DFT results

| Formula | Case | Theory | Remark | O 1s binding energy relative to the average for oxygen in the defect-free film [eV] |
|---|---|---|---|---|
| a-InGaZnO4 (cooling rate 3 K/ps) | O atom (neighbours In at 2.08 Å (which has 5 O), In at 2.10 Å (4 O), In at 2.17 Å (6 O); 2.85 Å from the defect) at an O vacancy (charge 0; the missing O was bonded to 1 In, 1 Ga and 2 Zn; nearest metals Ga at 1.7 Å, Zn at 1.7 Å, In at 2.6 Å, Zn at 2.8 Å and Ga at 3.7 Å) | LAK ΔSCF on r2SCAN geometries | not checked against measurements; a learned potential made the glass | -0.51 |